| crystal | space group | case | functional | ⁶⁹Ga nuclear quadrupole coupling eQV_zz/h [MHz] | net unpaired spin inside the atomic Voronoi polyhedron [electrons] |
|---|---|---|---|---|---|
| wurtzite GaN | P63mc | Au on Ga's site, charge +1, spin 3/2, about C3v symmetry, nucleus: Ga with 4 N at 1.93 to 1.96 Å, 3.25 Å from the atom with the most spin, mean of 3 alike | r²SCAN on HSE06 geometries | 12.2 | 0.002 |
| monoclinic Ga2O3 | - | tungsten on the gallium site, charge 0, spin 3/2, on the Ga site with 6 O at a mean 2.00 Å, about Cs symmetry, nucleus: Ga with 4 O at 1.82 to 1.86 Å, 3.4 Å from the atom with the most spin, mean of 2 alike | PBEsol on HSE06 geometries | 18.4 | 0.011 |